First-principles data

r2SCAN+rVV10 gives NpCs3S4 (space group Cmmm, #65) a nearest neighbours (Np–S) of 2.48 Å and a nearest neighbours (Cs–S) of 3.32 Å.